Computed values

Q: What does PBEsol + Landauer transport give for F solute at the 52.2° asymmetric (3 -4 0)/(2 -11 10) boundary, Σ75, in FCC Cu (most stable arrangement found, 4.17 solute atoms per nm²) (remark: the same calculation in r2SCAN missed its lab check on pure metals' clean boundaries; the solute changed the boundary's structure)?
A: The increase in resistance-area product over the clean boundary is 0.321 fΩ m², the area-specific resistance is 0.516 fΩ m², the 1 − T̄ (T̄ = mean electron transmission probability) is 37.6 % and the area-normalised Landauer conductance, G/A is 0.7293 ×10¹⁵ S/m².

Q: What does LAK + Landauer transport give for Zn at the Σ7 (21-30) symmetric tilt boundary about [0001] in hcp Ru (substitutional (Ru replaced), solute loading 1.64 atoms per nm²) (remark: the same calculation in r2SCAN missed its lab check on pure metals' clean boundaries; may not be converged)?
A: The increase in resistance-area product over the clean boundary is 0.14 fΩ m², the area-specific resistance is 0.719 fΩ m², the 1 − T̄ (T̄ = mean electron transmission probability) is 51.4 % and the area-normalised Landauer conductance, G/A is 0.7145 ×10¹⁵ S/m².

Task: estimate the LAK + Landauer transport result for the bcc Mo Σ5 (310)[001] symmetrical tilt grain boundary containing H (interstitial site, solute coverage 3.19 atoms/nm²) (remark: the same calculation in r2SCAN missed its lab check on pure metals' clean boundaries).
Answer: increase in resistance-area product over the clean boundary 0.053 fΩ m², area-specific resistance 0.756 fΩ m², 1 − T̄ (T̄ = mean electron transmission probability) 47.3 % and area-normalised Landauer conductance, G/A 0.6249 ×10¹⁵ S/m²

Q: What does r2SCAN + Landauer transport give for C at the Σ7(321)[-111] symmetric tilt GB in fcc Rh (interstitial site, solute coverage 1.23 atoms/nm²) (remark: this method missed its lab check on pure metals' clean boundaries; may not be converged)?
A: The increase in resistance-area product over the clean boundary is -0.010 fΩ m², the area-specific resistance is 0.493 fΩ m², the 1 − T̄ (T̄ = mean electron transmission probability) is 53.3 % and the area-normalised Landauer conductance, G/A is 1.080 ×10¹⁵ S/m².